We ran r2SCAN on ZnGaAlO4 [Imma] and found that its pressure derivative of the band gap is 36.6 meV/GPa, its calculated volume deformation potential of the band gap a_V is -7.49 eV, its calculated slope of the minimum direct gap vs. ln(V/V_0) is -7.26 eV and its bulk modulus is 205 GPa. When lithium tartrate [P2_1/c, No. 14] is calculated with r2SCAN+rVV10, the pressure derivative of the band gap is -33.8 meV/GPa, the calculated volume deformation potential of the band gap a_V is 1.07 eV, the calculated slope of the minimum direct gap vs. ln(V/V_0) is 1.01 eV and the bulk modulus is 31.7 GPa.